β-tellurium dioxide by r2SCAN => ρ 5.55 g/cm^3, ΔE vs. competing phases -63 meV/atom, cohesive energy (E_coh) 3.71 eV atom⁻¹ [observed: density = 5.9 g/cm³ (tellurite); TeO2 (P41212): cohesive energy = 241.8 kcal/mol]